First-principles data

crystal & symmetry & system & functional & result \\
\hline
FeAg & #166 & under biaxial strain of -0.8% in the (10$\bar{1}$0) plane & WC & D(E) averaged from about 0.2 eV below to about 0.2 eV above E$_{F}$ 0.926 states/eV per atom; average v$_{F}$ 3.780 10⁵ m/s; spin polarization ratio near the Fermi energy -68.13 %; maximum atom-resolved spin moment 2.886 μ_B \\
CoPt$_{3}$Ge$_{4}$ & #6 & under biaxial strain of -1.6% in the (010) plane & DFT-PBE & D(E) averaged from about 0.2 eV below to about 0.2 eV above E$_{F}$ 0.358 states/eV per atom; strain energy per atom 4.946 meV/atom; average in-plane stress (tensile positive) -3.081 GPa \\